formula & symmetry & system & method & remark & result \\
\hline
CuBi2S4 & - & sheet & DFT (PBE) & - & DOS within ~0.2 eV of E$_{F}$ 0.558 states/eV per atom \\
Ca$_{2}$Pb$_{3}$SnSb$_{2}$ & P$\bar{4}$m2 & [110], [001] shear strain component = +1.5% & DFT (PBE) & - & DOS within ~0.2 eV of E$_{F}$ 0.567 states/eV per atom; total energy per atom referenced to zero strain 0.163 meV per atom; shear stress σ$_{s}$ 0.166 GPa \\
Hf$_{2}$NbTi$_{2}$C$_{5}$ & R3m & - & r2SCAN meta-GGA & - & DOS within ~0.2 eV of E$_{F}$ 0.215 states/eV per atom \\
InBP$_{2}$ & P3m1 & +3% [0001] uniaxial strain & r2SCAN meta-GGA & - & DOS within ~0.2 eV of E$_{F}$ 0.097 states/eV per atom; total energy per atom referenced to zero strain 12.33 meV per atom; tension-positive uniaxial stress 6.975 GPa \\
fluorite-type iridium(IV) oxide & - & - & revPBE & - & DOS within ~0.2 eV of E$_{F}$ 0.459 states/eV per atom; mean Fermi velocity ⟨v$_{F}$⟩ 4.695 10⁵ m/s \\
TaNbC$_{2}$ & P$\bar{6}$m2 & (0001) biaxial strain, ε = -1.5% & RPBE & - & DOS within ~0.2 eV of E$_{F}$ 0.812 states/eV per atom \\
SrZn$_{2}$N$_{2}$ & P2/m & - & DFT-LDA & doubtful: the average over energy may be far from the value at the Fermi level itself, and can even change the other way & DOS within ~0.2 eV of E$_{F}$ 0.207 states/eV per atom \\
Pt$_{2}$Ru$_{3}$ & I4/mmm & (001) biaxial strain, ε = -0.8% & DFT (PBE) & - & DOS within ~0.2 eV of E$_{F}$ 1.126 states/eV per atom; total energy per atom referenced to zero strain 2.814 meV per atom; mean in-plane stress σ$_{∥}$ (positive = tensile) -3.929 GPa \\
Co2Ni2SiGe3 & Pm & +1.6% biaxial strain in the (001) plane, other dimensions held & r2SCAN meta-GGA & - & DOS within ~0.2 eV of E$_{F}$ 0.343 states/eV per atom \\
beta-molybdenum digermanide & I4/mmm & (001) biaxial strain, ε = -1% & DFT-LDA & - & DOS within ~0.2 eV of E$_{F}$ 0.266 states/eV per atom; mean Fermi velocity ⟨v$_{F}$⟩ 4.126 10⁵ m/s \\
LaAgSb2 & P4/nmm & +1.2% biaxial strain in the (100) plane & r2SCAN meta-GGA & doubtful & DOS within ~0.2 eV of E$_{F}$ 0.193 states/eV per atom \\
TiVSi2 & Immm & +3% uniaxial strain along [001], other dimensions held & PW91 & - & DOS within ~0.2 eV of E$_{F}$ 0.663 states/eV per atom; mean Fermi velocity ⟨v$_{F}$⟩ 3.951 10⁵ m/s \\
NbSnS$_{4}$ & P$\bar{3}$m1 & - & optB88-vdW & - & DOS within ~0.2 eV of E$_{F}$ 0.414 states/eV per atom \\
PrZn$_{5}$ & P6/mmm & - & DFT (PBE) & doubtful & DOS within ~0.2 eV of E$_{F}$ 1.186 states/eV per atom \\
CuBiTe$_{2}$ & R$\bar{3}$m & P = 3 GPa & DFT (PBEsol) & - & DOS within ~0.2 eV of E$_{F}$ 0.355 states/eV per atom; mean Fermi velocity ⟨v$_{F}$⟩ 7.622 10⁵ m/s \\
Li$_{2}$Fe$_{2}$PAs & P4mm & - & r2SCAN meta-GGA & - & DOS within ~0.2 eV of E$_{F}$ 0.526 states/eV per atom \\
W$_{3}$GeSi$_{5}$ & Imm2 & - & DFT (PBE) & doubtful & DOS within ~0.2 eV of E$_{F}$ 0.111 states/eV per atom \\
MnFe$_{2}$PtGe$_{2}$ & P3m1 & - & DFT (PBE) & - & DOS within ~0.2 eV of E$_{F}$ 0.701 states/eV per atom; electron spin polarization in an energy window around E$_{F}$ -17.85 %; largest atomic spin magnetic moment 2.964 Bohr magnetons \\
PbCuO$_{2}$ & P4/nmm & - & DFT-LDA & - & DOS within ~0.2 eV of E$_{F}$ 0.260 states/eV per atom \\
Hf$_{2}$Zr$_{3}$N$_{5}$ & C2/m & (010) biaxial strain, ε = -1.2% & optB88-vdW & - & DOS within ~0.2 eV of E$_{F}$ 0.312 states/eV per atom \\
Ca2CuSbO4 & P4/mmm & at 15 GPa & DFT (PBE) & - & DOS within ~0.2 eV of E$_{F}$ 0.183 states/eV per atom \\
NiTe & P63/mmc & - & revTPSS & - & DOS within ~0.2 eV of E$_{F}$ 0.584 states/eV per atom \\
Ti2NbAl5 & Pmm2 & - & DFT (PBE) & - & DOS within ~0.2 eV of E$_{F}$ 0.481 states/eV per atom \\
TaNb$_{2}$N$_{3}$ & P$\bar{6}$m2 & - & DFT (PBE) & doubtful & DOS within ~0.2 eV of E$_{F}$ 0.085 states/eV per atom \\